* near-interfacial V_Si center in an Al₂O₃-on-Si(001) stack, 0.4 Å into the Si from interface 2, the lower (001) face of Si against Al2O3, at a site bonded to 2 O + 2 Si: HISS (remark: one site in one model; includes a wider rearrangement of the stack; the carrier is trapped on other atoms nearby; its rebonding leaves an atom further out short of a bond; not converged with the cell's size; the same calculation in HSE06 missed its lab check) effective correlation energy U (charge +1) 0.31 eV, effective correlation energy U (charge 0) 0.66 eV